| compound | symmetry | case | theory | remark | result |
|---|---|---|---|---|---|
| AcRhAlSi2(101) | I4mm, no. 107 | - | r²SCAN | - | surface formation energy 1.4 J m⁻² |
| La2RhPtH(013) | Amm2, no. 38 | - | r²SCAN+rVV10 | perhaps lowered by a distortion | surface formation energy 1.2 J m⁻² |
| GdCo2Ge2 | I4/mmm | - | r²SCAN | - | formation energy per atom -0.5 eV/atom |
| SrLuInO4 | Pnma | interstitial H | the study of a defect (r²SCAN+rVV10, against HSE06's band edges) | - | defect formation energy (DFE) with E_F at the center of the band gap, under defect-favoring growth conditions 0.64 eV; formation energy of H_i⁺ at the VBM relative to H2 gas -1.64 eV |
| Ti2NbMoCu2 | P4mm, no. 99 | - | r²SCAN | - | density 7.62 g/cm³; ΔE vs. competing phases 3 meV/atom; cohesive energy of the solid 4.99 eV/atom; total DOS at the Fermi energy 0.71 per eV per atom |
| YOCl | R-3m | - | HSE06 | - | calculated bandgap 5.8 eV |
| HfIrSi(201) | Pnma, no. 62 | - | r²SCAN | - | surface formation energy 2.5 J m⁻² |
| CdRh2Se4 | Fd-3m, no. 227 | interstitial H | r²SCAN, against HSE06's band edges | - | depth of the donor charge transition level from the CBM 0.41 eV; acceptor level of interstitial hydrogen above the valence-band maximum 1.11 eV; depth of the deepest CTL from the closest band edge 0.41 eV |
| Ag3RhCl6 | R3, no. 146 | - | r²SCAN | - | formation energy per atom -0.7 eV/atom |
| MoS2: monolayer MoS2 with 2 Mo and 1 Pd added, structure 46e734 | - | - | PBEsol | - | E_rel (start = 0) 1.24 eV |
| B19 VPt(001) | - | - | PBE | - | workfunction 5.0 eV |
| DyBO3 (dysprosium borate) | P-1, no. 2 | - | r²SCAN | 4f moments left out | magnetic moment per atom 0.0 Bohr magnetons per atom |